{"formula": "Al2O3 film on the As-terminated In0.5Ga0.5As(001) substrate", "case": "As dangling bond (backed by one As, one Ga and one In) with O in place of the As (charge 0; 1.5 Å into the In0.5Ga0.5As from the interface; nearest its centre are O at 0.0 Å, As at 1.8 Å and In at 2.1 Å) in a stack", "xc": "PBEsol on HSE06 geometries", "remark": "atoms' shifts narrowly missed their lab check; one small model of the interface; the alloy is an ordered stand-in", "defect-induced As 3d BE shift in the initial-state approximation (one atom, 1.8 Å from the defect center) [eV]": 0.20, "defect-induced In 3d BE shift in the initial-state approximation (one atom, 2.1 Å from the defect center) [eV]": -0.24, "defect-induced As 3d BE shift in the initial-state approximation (one atom, 3.3 Å from the defect center) [eV]": -0.14, "initial-state Ga 2p core-level shift (CLS) in binding energy due to the defect for a single atom at 3.5 Å from its centre (lower in value of 2 inequivalent sites there) [eV]": -0.18, "defect-induced initial-state Ga 2p binding-energy shift for one atom 3.5 Å from the defect center (higher-valued of 2 site types at that distance) [eV]": 0.25, "defect-induced In 3d BE shift in the initial-state approximation (one atom, 3.5 Å from the defect center) [eV]": -0.08}
{"formula": "hydrogen-terminated silicon (111) with one hydrogen atom on each outermost silicon atom", "case": "F atom (bonded to Ta; F-Ta 1.88 Å; one of 4 alike) of intact adsorbed TaF5, θ = 0.87 nm⁻²", "xc": "r2SCAN+rVV10", "Δz above the uppermost heavy atom of the adsorbate-free surface [Å]": 3.1}